DFT results

compound & space group & case & theory & remark & result \\
\hline
BaSrAg$_2$AsSb & Imm2 & - & MACE-MPA-0 (machine-learned potential) & - & aggregate shear-wave velocity V$_S$ 1.995 km/s; θ$_D$ from the mean sound velocity 215.4 K \\
Ni$_2$PtF$_8$ & C2/m & - & LDA+U & not the ground state; doubtful & reciprocal of the direction-averaged inverse hole effective mass 3.917 m0 \\
L12 VPd$_3$ & - & Cd replacing vanadium (Cd$_{V}$), 1 out of 8 & HSE06 & doubtful & M$_{tot}$ per cell 12.44 μB \\
HgAsP & R3m & (11-20) facet, film 3.5 angstroms in thickness & HSE06 & - & workfunction 4.34 eV \\
Cd3ZnSTe3 & Amm2 & neutral Zn vacancy, 32-atom cell & HSE06 & - & calculated largest energy gap near the Fermi level 1.413 eV; calculated occupied-unoccupied gap 0.000 eV \\
CrB-type MnB & - & (100) facet, film 5.8 angstroms in thickness & HSE06 & doubtful: it includes the strain energy of another functional's geometry & specific surface energy 2.62 J m⁻² \\
Sr$_4$Pb$_4$S$_4$TeSe$_3$ & R3m & - & HSE06 & - & enthalpy of mixing ΔH$_{mix}$ from the R3m end members SrPbSSe and SrPbSTe 9.406 meV/atom \\
Ba2AuCu3As4 & C222 & Sn substituting for As (site 1 of 3), 1 in 12 & rev-vdW-DF2 & - & mean density of states in a window of roughly ±0.4 eV centred on E$_F$ 0.356 states/eV per atom \\
RbZnInAs$_2$ & C2/m & Ga replacing Zn (GaZn), 1 out of 6 & LDA & doubtful: it includes the strain energy of another functional's geometry & substitutional energy 0.02 eV \\
GaAl$_4$As$_2$Sb$_3$ & Cm & - & HSE06 & - & shortest interatomic contact 2.475 angstrom \\
HfZrTa$_2$W$_4$C$_8$ & P-1 & - & PET-OMAD-S (machine-learned potential) & - & aggregate shear-wave velocity V$_S$ 3.575 km/s; θ$_D$ from the mean sound velocity 533.4 K \\
Mn2Pt6Ni & Fmmm & - & PBEsol & not the ground state; without LO-TO splitting & highest phonon wavenumber at q = 0 (without LO–TO splitting) 270 cm^-1 \\
Sc$_3$InO & Pm-3m & neutral In-site vacancy (VIn), 35-atom supercell, elemental reference states & PBEsol & - & E$_{form}$ 3.64 eV \\
Ca4PdIn & C2/c & (001) surface, 11.2 Å film & r²SCAN+SOC & - & mean density of states in a window of roughly ±0.2 eV centred on E$_F$ 0.559 states/eV per atom \\
CoCuSn$_6$ & R-3 & (10-10) facet, film 3.5 angstroms in thickness & BEEF-vdW & - & mean density of states in a window of roughly ±0.2 eV centred on E$_F$ 0.555 states/eV per atom \\
KAcCl$_4$ & P4/mmm & neutral Cl-site vacancy (VCl), 24-atom supercell, elemental reference states & HSE06 & doubtful: it includes the strain energy of another functional's geometry & E$_{form}$ 4.49 eV \\